Calculated properties

## gaseous InH(NMe2)2, name: bis(dimethylamido)hydridoindium
binary-encounter-Bethe (BEB) theory on Hartree-Fock orbitals with an ωB97M-V threshold results
remark: this method missed its lab check
peak total electron-impact ionisation cross-section: 20.1 Å²

## Ta (space group Im-3m), randomly placed I atoms on Ta sites, 3.0 per 100 lattice sites, atoms at rest, averaged over directions
PBEsol + Kubo-Greenwood results
ρ0: 21.0 μΩ cm
ratio of residual resistivity ρ0 to defect content: 7.0 μΩ cm per % of sites

## cubic yttrium(III) oxide (space group #206), silicon on the yttrium site, charge +2, spin 1/2, on the Y site with 6 O at a mean 2.28 Å, about C1 symmetry, nucleus: Y with 6 O at 2.19 to 2.43 Å, 2.31 Å from the atom with the most spin
HSE06 results
remark: the isotropic part lacks core polarization
smallest-magnitude principal value of the ⁸⁹Y hyperfine tensor: 4.93 MHz
intermediate-magnitude principal value of the ⁸⁹Y hyperfine tensor: 5.21 MHz
⁸⁹Y hyperfine A-tensor eigenvalue of largest magnitude: 5.65 MHz

## organosilicate glass (SiCOH) with one methyl group to each Si (modelled as Si22C22O33H66), reaction Si-CH3 + HBr → Si-Br + CH4 of one molecule with one Si-CH3 bond, at one 1.84 Å bond picked as typical, with the attacked Si bonded to 3 O and 1 C, and the leaving C to 3 H and 1 Si at angles of 109°, 112° and 112° to the bond
PBE0-D3(BJ) on r2SCAN+rVV10 geometries results
remark: not checked against measurements; the glass is a bond-switching model
relative energy ΔE of the reactant complex (free gas + empty glass = 0): -0.51 eV

## amorphous SiO2 with 4.1 OH per nm², band of the bend of OH bonded to Si (the lower in wavenumber of 2 such; 2 modes per cell) at the reacting site after the step O-H* + SiMe3(OEt) → O-SiMe2(OEt)* + CH4, 1.5 nm² cell
r2SCAN+rVV10 results
remark: not checked against measurements; one small patch, and a learned potential made the glass; the product may have lower forms
infrared intensity per cell for polarization perpendicular to the surface: 7.1 km/mol

## 4H-carborundum (space group #186), pair made of phosphorus on the silicon site and a silicon vacancy, 4H polytype, charge -2, C1 but nearly Cs symmetry, local vibrational mode: the highest of 3 found about its light atoms, mainly a stretch of C-P
r2SCAN results
fractional contribution to the mode kinetic energy from a C neighbour 1.69 Å away from the P of the defect: 0.72
fractional contribution of the defect's phosphorus atom to the kinetic energy of the mode: 0.12

## fluorinated monoclinic HfO2(-111), with 18.3 F per nm², surface Hf atom (bonded to 3 O and 4 F, and to O of the adsorbate; 2.1 Å below the adsorbate-free surface's top heavy atom) beside intact adsorbed CoCp(CO)2, coverage 0.76 per nm²
PBEsol ΔSCF on r2SCAN+rVV10 geometries results
remark: its lab check passed, but had no case like this; the surface is metastable, as it has a lower form; a bond of the surface opens; less sure, as electrons probably drifted into a level that the hole pulls down; less sure for a transition metal in a compound
EB(Hf 4f7/2) − EB(substrate Hf 4f7/2): 0.65 eV

## elementary step *Al(CH3)3 + *WOF4 → *Al(CH3)3F + *WOF3 on the W(110) surface
r2SCAN+rVV10//rev-vdW-DF2 results
remark: this method puts whole depositions too far uphill; a pose with a barely broken bond is lower
surface reaction energy ΔE, each adsorbate in its own cell: -0.54 eV

## the reaction MoF6* + Si(CH3)3* → MoF5* + SiF(CH3)3* on Mo(110)
harmonic transition-state theory on RPBE//rev-vdW-DF2 results
remark: only an estimate, as no saddle converged; further bonds break past the saddle
300 °C reverse rate constant per site at unit coverages, log10(k/s⁻¹): -4.3

## bare Rh(111) surface, O atom (bonded to C; O-C 1.15 Å; one of 2 alike) of intact adsorbed dicobalt hexacarbonyl tert-butylacetylene, coverage 1.01 per nm²
r2SCAN ΔSCF on r2SCAN+rVV10 geometries results
remark: its lab check passed, but had no case like this; partly dissociated, with a bond stretched by over 18%; at best metastable, as a reacted form is lower; a charge-transfer final state, so the main line may lie higher
O 1s core-level binding energy relative to EF (calibrated against one experimental peak): 532.14 eV

## monoclinic indium gallium zinc oxide (InGaZnO4) (space group #10), pair made of lithium on the zinc site and tin on the gallium site, Ga and Zn ordered in rows, charge +1, spin 1/2, about C1 symmetry, nucleus: In with 6 O at 2.15 to 2.24 Å, 4.61 Å from the atom with the most spin
DD-PBE0 on HSE06 geometries results
¹¹⁵In nuclear quadrupole coupling constant: 200 MHz
spin-up minus spin-down electron count in the atom's Voronoi cell: 0.000 electrons

## Si-doped InN (P63mc, 6.25% of In sites substituted, 2.0×10²¹ cm⁻³), periodic array of neutral dopants, at the undoped r2SCAN lattice, no spin-orbit coupling
LAK on r2SCAN geometries results
remark: not checked against measurements
Fermi level relative to the conduction band minimum: 1.922 eV

## hydroxyl-terminated hexagonal La2O3(0001) with a surface OH density of 10.0 nm⁻², surface O atom (bonded to H and 2 La, and to Zr of the adsorbate; level with the adsorbate-free surface's top heavy atom) beside the adsorbed product of the step O-H* + O-Zr(NEtMe)3* → (O)2Zr(NEtMe)2* + HNEtMe (earlier: Zr(NEtMe)4 binds at O-H and loses NEtMe as HNEtMe), coverage 0.83 per nm²
PBEsol ΔSCF on r2SCAN+rVV10 geometries results
remark: its lab check passed, but had no case like this; one of several forms of this termination; the surface is metastable, as it has a lower form; the substrate's O line converged slowly; the product may have lower forms; a little less sure, as it converged slowly
EB(O 1s) − EB(substrate O 1s): 2.46 eV

## bare β-Si3N4(0001), band of the Si-C stretch of CH3 bonded to two Si (one mode per cell) at the reacting site after the step SiMe3(NMe2) → SiMe3* + NMe2*, 1.5 nm² cell
rev-vdW-DF2 results
remark: not checked against measurements; the product may have lower forms; less sure, as it couples to atoms that were held
infrared intensity per cell for polarization perpendicular to the surface: 0.0 km/mol

## hydroxylated wurtzite ZnO(0001) (5.6 bridging OH/nm²), surface Zn atom (bonded to 4 O; 1.3 Å below the adsorbate-free surface's top heavy atom; Zn-O 1.98 to 2.10 Å) beside the adsorbed product of the step OH* + AcOH → OAc* + H2O, coverage 0.92 per nm²
HSE06 ΔSCF on r2SCAN+rVV10 geometries results
remark: the slab has an unscreened polarization field; the slab's own field lowers the top's lines by roughly 0.2 eV against the substrate's; the product may have lower forms
EB(Zn 2p3/2) − EB(substrate Zn 2p3/2): 0.84 eV

## cubic boron monoarsenide (space group #216), germanium on the boron site, net spin 0 μB at charge +1 and 1 μB at charge 0
r2SCAN + one-dimensional multiphonon theory with HSE06 coupling results
remark: one charge would lose its carrier to a band; other routes probably dominate; such values missed their lab check badly, and real capture can be far faster
direct multiphonon-emission cross section for conduction-band electron capture at 300 K, q = +1: 1.6e-14 cm²

## F out-diffusion at the Ni-terminated (100) face of δ-Ni2Si, axes b < a < c, the most weakly bound atom of an adsorbed layer of 5.7 F atoms/nm² (3 per cell), with the others left on the surface, from its most stable site up to 2.15 Å deep to that on the surface
BEEF-vdW on rescaled rev-vdW-DF2 geometries results
remark: not checked against measurements; the saddle leads to a state with another adatom moved; not the effective barrier, as the route passes a lower minimum that would trap the atom
ETS − EIS without zero-point energy: 0.19 eV

## monoclinic P21/c Hf0.5Zr0.5O2 co-doped with Si (6.25%) and Ce (6.25%) on the cation sublattice, stress-free, one quasi-random Hf14Zr14Si2Ce2O64 cell
r2SCAN+rVV10 results
remark: the monoclinic phase is strongly distorted
orientationally averaged static dielectric constant, clamped cell: 19.1
smallest principal static relative permittivity, strain-clamped: 16.5
intermediate principal low-frequency dielectric constant at constant strain, ionic plus electronic: 19.0
largest principal low-frequency dielectric constant, clamped (fixed strain): 21.8

## Si-N cleavage by aqueous HF/HCl in a Si(CH3)(NH2)2-NHSiH3 cluster representing SiCN, 3 further explicit waters, etchant at 1 mol/L, its parts already together, associative path
ωB97M-V/SMD//B3LYP-D4 results
remark: this method missed its lab check
electronic energy of adduct INT3 minus the sum of the electronic energies of the isolated reactants: -170.3 kJ mol⁻¹
electronic energy of the exit-channel complex relative to the separated-reactant asymptote: -227.3 kJ mol⁻¹

## amorphous In-Ga-Zn-O (In:Ga:Zn = 1:2:1), Ga atom (bonded to 5 O; to 4 O without the defect; 2.51 Å from the defect) at interstitial H (charge +1; as a hydroxyl; nearest metals Ga at 2.5 Å, Ga at 2.5 Å, Zn at 2.9 Å, In at 3.0 Å and In at 3.9 Å)
HSE06 on r2SCAN geometries results
remark: such values missed their lab check; a learned potential made the glass; the sign means little, as η is near 1
gallium-71 quadrupolar coupling C_Q: 21.2 MHz

## cubic cobalt disilicide (CoSi2) (space group #225), one P atom captured by the Co monovacancy, P next to 8 Si, including the vacancy's formation, P taken from PH3 with release of H2, removed Co referred to the pure element
r2SCAN+rVV10 on rescaled r2SCAN geometries results
remark: not checked against measurements
E_sol (no ZPE): 1.26 eV
ZPE-corrected solution energy (ZPE from r2SCAN): 1.07 eV

## cubic cobalt monosilicide (CoSi) (space group #198), migration of the chlorine interstitial
r2SCAN + harmonic transition-state theory results
remark: not checked against measurements; the small cell strains the interstitial, raising its energy; the small cell strains the saddle, raising its energy; one saddle of the network is mostly a move of host atoms, with an assumed prefactor; an unconverged hop may be higher; a lower path may have been missed; most of the impurity would be trapped at vacancies, so a measured diffusivity would be lower
log10 of the diffusion coefficient in m²/s at 100 °C: -16.5
log10 of the diffusion coefficient in m²/s at 400 °C: -12.5
log10 of the diffusion coefficient in m²/s at 800 °C: -10.7
activation energy for diffusion from the Arrhenius slope at 400 °C: 0.66 eV
base-10 logarithm of the Arrhenius prefactor for diffusion in m²/s at 400 °C: -7.5

## gaseous SnCl2(CO), name: carbonyldichlorotin
G0W0@ωB97X-D3(BJ)//ωB97X-D3(BJ) results
remark: not checked against measurements
IE of occupied level 2, numbered from the top with degenerate levels merged: 11.1 eV
IE of occupied level 3, numbered from the top with degenerate levels merged: 11.4 eV
IE of occupied level 4, numbered from the top with degenerate levels merged: 11.6 eV
IE of occupied level 5, numbered from the top with degenerate levels merged: 12.0 eV
IE of occupied level 6, numbered from the top with degenerate levels merged: 12.7 eV
IE of occupied level 7, numbered from the top with degenerate levels merged: 14.7 eV

## a 2-atom Mn cluster on Ag(111), lowest form found, unreacted with the surface
PBEsol results
remark: the same calculation in r2SCAN+rVV10 missed its lab check; a cluster changed between flat and heaped in this method; its magnetic state differs between methods
energy gain per atom on clustering of isolated adatoms (positive if clustering is favorable): 0.12 eV
reaction energy for cluster(N) → cluster(N−1) + isolated adatom, all adsorbed: 0.23 eV
mean adsorption energy per atom relative to free atoms (positive = exothermic): 2.42 eV

## Si(100)-(2×1):Cl with Cl–Si–Si–Cl dimers, C atom (in C13H17HfO; bonded to 3 H and O) of reacted Hf(MeCp)2Me(OMe) (split into C13H17ClHfO (with Cl from the slab, with no bond to the surface) and CH3 (on Si)), coverage 0.42 per nm²
HSE06 ΔSCF on r2SCAN+rVV10 geometries results
remark: not checked against measurements; other products may be lower
core-level C 1s binding-energy shift (relative to C bonded to 3 H and O in gaseous Hf(MeCp)2Me(OMe)): -0.47 eV

## Si on Ge's site in free-standing monolayer GeS (puckered)
HSE06 results
q at EF = E_VBM + Eg/2: 0.00 e
maximum stable charge state: 1 e
lower end of the range of stable charges: 0.00 e

## Ti(NMe2)4 adsorbed on bare bixbyite In2O3(111), coverage 0.56 per nm², intact
HSE06-D3//r2SCAN+rVV10 results
remark: not checked against measurements
Ead (negative values indicate attraction to the surface): -2.81 eV

## thermal ALD of CuAl on Al/Cu-terminated η2-CuAl(001) (axes b < c < a) from [Cu(Me-amd)]2, then Al(C2H5)3, doses: 10 Pa for 2 s then 100 Pa for 10 s, with 5 s purges, Me-amd: N,N'-dimethylacetamidinate
a mean-field microkinetic model on optB88-vdW//rev-vdW-DF2 (worse than guessing on published processes) results
remark: this model missed its lab check; growth from the precursor alone may be false; the precursor already loosens a ligand as it lands; the model has no sink for the precursor's carbon, so any that stays limits growth; growth, with solid C favoured; the amount may depend on the film's assumed reach; the co-reactant alone keeps depositing its own metal; not yet steady
net areal density of Al atoms added per cycle at 300 °C: 1.7 atoms/nm²
net areal density of Cu atoms added per cycle at 300 °C: 2.4 atoms/nm²

## wurtzite gallium mononitride, pair made of fluorine on the nitrogen site and scandium on the gallium site, in its lowest form at each charge
HSE06 results
remark: not checked against measurements
Ω_rel for q = +2 with EF at the valence-band maximum: 11.2 Å³
relaxation volume in charge state +2 with the Fermi level at the conduction band minimum: 23.4 Å³
strain derivative of the defect formation energy, dE_f/dε, for biaxial tension in the (001) plane, q = +2, EF at the VBM: -297 meV/%
lowest slope of formation energy vs. tensile strain among defect orientations, uniaxial stress along [100], charge +2, Fermi level at the valence band maximum: -102 meV/%
strain coefficient of the formation energy (tension positive) for uniaxial loading along [100] with free lateral relaxation, most positive over orientations, charge +2, Fermi level at EV: -98 meV/%

## clean GaAs(111)B-2×2, reaction CBr4(g) → CBr3* + Br* (dissociative adsorption) at two atoms of one trimer (bare As and bare As), 1.66 nm² cell
RPBE//r2SCAN+rVV10 results
remark: r2SCAN+rVV10 missed its lab check on barriers; a structure isn't fully relaxed; the path was followed in a higher electronic state
activation energy from the adsorbed state: 1.65 eV
transition-state energy relative to the separated reactants: 1.74 eV
Ea,rev: 1.36 eV
effective energy barrier (largest climb from any state to any later state on the path): 1.74 eV

## ligand-exchange pathway from ReF6 + Al(C2H5)3 to Re(C2H5)F5 + Al(C2H5)2F in the gas phase
PBE0-D3(BJ)//ωB97X-D3(BJ) results
remark: not checked against measurements; strong spin-orbit coupling is left out
enthalpy of reaction at 298 K: -126.4 kJ mol⁻¹

## monoclinic P21/c Hf0.5Zr0.5O2 (001) film sandwiched between short-circuited Ir(110) electrodes, 8 cation planes thick, ordered alloy, clamped to the polar phase's lattice, twofold axis a along the polar phase's long axis, fcc Ir strained to fit the film, abrupt single-domain model
LDA on r2SCAN+rVV10 geometries results
remark: the same calculation in HSE06 missed its lab check
electron injection barrier (average of top and bottom contacts): 1.71 eV
mean Schottky barrier for holes at the two interfaces: 2.06 eV